First-principles data

Q: What does r2SCAN meta-GGA give for Y5CS5 [C2/m]?
A: The Im ε_inter at ħω = 3 eV is 2.2 and the Im ε_inter at ħω = 5 eV is 6.1.

Task: estimate the r2SCAN meta-GGA result for Nb6P2N [C2/m] (remark: metallic, and in good metals electrons carry most of the heat).
Answer: Pugh's ductility index (B/G) 2.05, longitudinal speed of sound 6.84 km s⁻¹, speed of sound (transverse waves) 3.71 km s⁻¹, average acoustic velocity 4.14 km s⁻¹, Θ_D 500 K and glass limit of κ_lat 1.3 W/m-K